First-principles data

Within r2SCAN+rVV10, BaAg2SnTeS3 (space group P1) is found to have a lattice vibrational free energy at 50 K of 24 meV/atom, a lattice vibrational free energy at 100 K of 16 meV/atom, a lattice vibrational free energy at 200 K of -13 meV/atom, a lattice vibrational free energy at 298 K of -52 meV/atom, a lattice vibrational free energy at 600 K of -217 meV/atom and a lattice vibrational free energy at 1000 K of -494 meV/atom.

Within r2SCAN+rVV10, SnHgCu2Te2S2 (space group C2) is found to have a first moment of the normalized copper partial phonon density of states of 116 cm⁻¹, a first moment of the normalized mercury partial phonon density of states of 59 cm⁻¹, a first moment of the normalized tin partial phonon density of states of 131 cm⁻¹, a first moment of the normalized tellurium partial phonon density of states of 115 cm⁻¹ and a first moment of the normalized sulfur partial phonon density of states of 249 cm⁻¹.

β-HgB4O7 (for T = 600 K) was studied in DFT (r2SCAN), where its lattice component of thermal conductivity (κl) equals 4.5 W m⁻¹ K⁻¹, its lattice contribution to thermal conductivity in the isotopically pure limit equals 4.6 W m⁻¹ K⁻¹, its polycrystalline lattice thermal conductivity (100 nm grain size) equals 4.2 W m⁻¹ K⁻¹, its thermal diffusivity of the lattice equals 1.1 mm²/s, its volumetric heat capacity at constant volume equals 4.06 MJ/(m³ K) and its mode-heat-capacity-weighted average anharmonic linewidth as a percentage of frequency equals 2.6.

Al4(P2S6)3 (space group C2) was studied in r2SCAN+rVV10, where its mean on-site interatomic force constant (IFC) for Al equals 123 N/m, its mean on-site interatomic force constant (IFC) for P equals 392 N/m and its mean on-site interatomic force constant (IFC) for S equals 164 N/m.